First-principles data

non-crystalline Si (ρ = 2.378 g/cm³)
functional: r²SCAN+rVV10
remark: a learned potential made the glass
harmonic phonon specific heat at 100 K: 0.289 J/(g K)
harmonic phonon specific heat at 150 K: 0.452 J/(g K)
harmonic phonon specific heat at 200 K: 0.575 J/(g K)
harmonic phonon specific heat at 250 K: 0.658 J/(g K)
harmonic phonon specific heat at room temperature: 0.715 J/(g K)
harmonic phonon specific heat at 400 K: 0.782 J/(g K)

non-crystalline Si0.74Y0.15Ca0.11O0.76N0.7
functional: r²SCAN+rVV10
remark: a learned potential made the glass
harmonic phonon specific heat at 100 K: 0.211 J/(g K)
harmonic phonon specific heat at 150 K: 0.343 J/(g K)
harmonic phonon specific heat at 200 K: 0.456 J/(g K)
harmonic phonon specific heat at 250 K: 0.550 J/(g K)
harmonic phonon specific heat at room temperature: 0.628 J/(g K)
harmonic phonon specific heat at 400 K: 0.743 J/(g K)